Formula  Space group  Case  Method  Result
Mn1 N1 P1 Sn1  P3m1  -  MACE-MPA-0 (machine-learned potential)  wavenumber of the lowest-lying optical phonon at the Brillouin zone centre (negative if imaginary) 83.01 cm^-1
ordered W0.5Mo0.5S2  P-6m2  +2% uniaxial deformation along [11-20]  PET-OMAD-S+D3(BJ) (machine-learned potential)  wavenumber of the lowest-lying optical phonon at the Brillouin zone centre (negative if imaginary) 34.96 cm^-1
N3 Nb1 Ta1 Ti1  Imm2  -  SevenNet-0 (machine-learned potential)  wavenumber of the lowest-lying optical phonon at the Brillouin zone centre (negative if imaginary) -121.0 cm^-1
ordered Rb0.5K0.5Au  Fm-3m  2 GPa  DFT-PBEsol  wavenumber of the lowest-lying optical phonon at the Brillouin zone centre (negative if imaginary) 40.57 cm^-1
Cs1 O1  Immm  -  DFT (LDA)  wavenumber of the lowest-lying optical phonon at the Brillouin zone centre (negative if imaginary) 77.73 cm^-1
N2 O1 Ti2  Cmc2_1  -  DFT-PBEsol  wavenumber of the lowest-lying optical phonon at the Brillouin zone centre (negative if imaginary) 106.2 cm^-1; direction-averaged optical dielectric constant 6.027; n_∞ (orientational average) 2.455
Bi1 O6 Pb2 Ta1  Fm-3m  -  MACE-MPA-0 (machine-learned potential)  wavenumber of the lowest-lying optical phonon at the Brillouin zone centre (negative if imaginary) -209.8 cm^-1
SrBaOsO4  I4mm  -  MACE-MPA-0 (machine-learned potential)  wavenumber of the lowest-lying optical phonon at the Brillouin zone centre (negative if imaginary) 92.51 cm^-1
B1 C1 Mo4 P2  P-3m1  -  SevenNet-0 (machine-learned potential)  wavenumber of the lowest-lying optical phonon at the Brillouin zone centre (negative if imaginary) 74.65 cm^-1
Hg2 Pt1  Fm-3m  -  PET-OMat-S (machine-learned potential)  wavenumber of the lowest-lying optical phonon at the Brillouin zone centre (negative if imaginary) 79.93 cm^-1
wurtzite AlN  -  -  DFT-PBE  wavenumber of the lowest-lying optical phonon at the Brillouin zone centre (negative if imaginary) 239.1 cm^-1
wurtzite CdS  P63mc  -  PBE+D3  wavenumber of the lowest-lying optical phonon at the Brillouin zone centre (negative if imaginary) 40.00 cm^-1